{"formula": "Fe₃MnSi₈", "sg": "P4/mmm", "case": "As substitutional on Si (As_Si) (site 1 of 4), 6.25% As substitution", "xc": "PBEsol", "remark": "doubtful", "net spin moment of the cell [μB]": 0.316}
{"formula": "NiCa₄O₆", "sg": "R3̄c", "case": "Co substitutional on Ni (Co_Ni), 1/4 substitution", "xc": "r2SCAN", "net spin moment of the cell [μB]": 1, "largest spin moment on one atom [μB]": 0.786}
{"formula": "Ba2CaSeO6", "sg": "Fm-3m", "case": "Sb substituting for Ca, 1 in 4", "xc": "r2SCAN", "remark": "doubtful: the moment doesn't fit the electron count, so bands are partly filled on this k-mesh", "net spin moment of the cell [μB]": 0.556, "largest spin moment on one atom [μB]": 0.035}
{"formula": "SnHfS₃Se", "sg": "P3m1", "case": "As substitutional on S (As_S) (site 4 of 6), 1/18 substitution", "xc": "r2SCAN", "remark": "doubtful: the moment doesn't fit the electron count, so bands are partly filled on this k-mesh", "net spin moment of the cell [μB]": 0.822, "largest spin moment on one atom [μB]": 0.285}